DFT results

Compound & System & Method & Remark & Heaped or upright form energy, taken relative to the flat-lying form [eV] \\
\hline
Mg_3 on monolayer h-BN & unreacted with the surface & r²SCAN+rVV10 & this method missed its lab check & 0.16 \\
cluster of 4 Fe atoms on a WS2 monolayer & unreacted with the surface & r²SCAN+rVV10 & this method missed its lab check; the flat form isn't level & -0.59 \\
cluster of 5 magnesium atoms on hydroxylated monoclinic HfO2(-111) with terminal and bridging OH densities of 2.3 and 2.3 per nm² & unreacted with the surface & r²SCAN+rVV10 & this method missed its lab check & -0.03 \\
supported Fe_5 cluster on bare RuAl(110) & unreacted with the surface & PBEsol & the same calculation in r2SCAN+rVV10 missed its lab check; its magnetic state differs between methods & 0.99 \\